amorphous HfO2 with 6.7 OH per nm², reaction SnCl4 → SnCl3* + Cl*, 1.19 nm² cell by optB88-vdW//r2SCAN+rVV10 (remark: not checked against measurements; one patch of a glass that a learned potential made) -> energy of the adsorbed products relative to the separated reactants -1.56 eV
model SiOCH: methylated a-SiO<sub>2</sub>, 2.8 Si-CH<sub>3</sub> nm⁻², 1.4 OH nm⁻², reaction O-H* + Ru(EtCp)2 → O-Ru(EtCp)* + EtCpH (Ru(EtCp)2 = bis(ethylcyclopentadienyl)ruthenium) at a full inhibitor layer of butyltrihydroxysilane (bound by Si(nBu)(OH)3 → SiC4H11O3* + H*; 2.8 per nm²), slab cell with a surface area of 1.45 nm² by r2SCAN+rVV10 (remark: not checked against measurements; one patch of a glass that a learned potential made; the slab may have a lower form) -> energy of the adsorbed products relative to the separated reactants 1.62 eV, reaction energy to the fully separated products, referenced to the separated reactants 2.74 eV
reaction Mo(C6H6)2* → Mo(cyclo[CCHCHCHCHCH])(C6H6)* + H* on Si-terminated hexagonal MoSi2(10-11) by rev-vdW-DF2 (remark: this method puts whole depositions too far uphill) -> reaction energy with each species adsorbed separately -1.66 eV
elementary step CH<sub>3</sub>OH* + * → CH<sub>3</sub>* + OH* on Ir(111) by RPBE//rev-vdW-DF2 (remark: not checked against measurements) -> reaction energy with each species adsorbed separately 0.11 eV
splitting of CH<sub>3</sub>* into CH<sub>2</sub>* and H* on the (110) face of molybdenum already carrying 7.1 CH<sub>3</sub> per square nanometer, lateral cell area: 1.12 nm² by RPBE//rev-vdW-DF2 (remark: not checked against measurements; the layer rearranges into a higher form than its reference, and a lower one may exist) -> reaction energy with each species adsorbed separately -0.26 eV
elementary step CH<sub>2</sub>CH* + * → CH<sub>2</sub>* + CH* on Pt(111) by RPBE//rev-vdW-DF2 (remark: not checked against measurements) -> reaction energy with each species adsorbed separately -0.03 eV
bare Ru(0001) surface, reaction Hf(OtBu)4 → C16H35HfO4* + H* (by C-H scission; Hf(OtBu)4 = tetrakis(tert-butoxo)hafnium) at a full inhibitor layer of 3-hexyne (bound by hexyne → C6H9* + ½ H2; 3.2 per nm²), slab cell with a surface area of 1.57 nm² by optB88-vdW//r2SCAN+rVV10 (remark: not checked against measurements; the inhibitors move aside, over an unknown barrier) -> energy of the adsorbed products relative to the separated reactants 0.58 eV
amorphous MoO<sub>3</sub> with an OH density of 4.1 nm⁻², as a model of native Mo oxide, reaction HfI4 → HfI3* + I*, slab cell with a surface area of 1.46 nm² by HSE06-D3(BJ)//r2SCAN+rVV10 (remark: not checked against measurements; one patch of a glass that a learned potential made; the path is probably at a poor site) -> energy of the adsorbed products relative to the separated reactants -1.40 eV
H-terminated Si(110) (one H per top-layer Si atom), reaction Si-H* + SnCl4 → Si-Cl* + SnHCl3, slab cell with a surface area of 1.25 nm² by r2SCAN+rVV10 (remark: not checked against measurements) -> energy of the adsorbed products relative to the separated reactants -0.45 eV, reaction energy to the fully separated products, referenced to the separated reactants -0.18 eV, byproduct desorption energy, E<sub>des</sub> 0.27 eV
Rh(111): RhO(acac)* -> RhO* + acac*, acac: acetylacetonate by r2SCAN+rVV10//rev-vdW-DF2 (remark: this method puts whole depositions too far uphill; the slab's lower magnetic state isn't used) -> reaction energy with each species adsorbed separately 0.69 eV
the reaction SiH2OCH(CH3)2* → SiHOCH(CH3)2* + H* on Si-terminated C54-TiSi2(111) by RPBE//rev-vdW-DF2 (remark: not checked against measurements) -> reaction energy with each species adsorbed separately -0.13 eV
surface reaction Al(C<sub>2</sub>H<sub>5</sub>)<sub>3</sub>Br(a) → Al(C<sub>2</sub>H<sub>5</sub>)<sub>2</sub>Br(a) + C<sub>2</sub>H<sub>5</sub>(a) over Al-terminated TiAl(110) (γ phase) by optB88-vdW//rev-vdW-DF2 (remark: this method puts whole depositions too far uphill) -> reaction energy with each species adsorbed separately -0.35 eV